- Cd3Hg2ZnTe6 [P1], P substituting for Te (site 6 of 6), 1 in 18: PBEsol (remark: doubtful) substitution energy E_sub 1.16 eV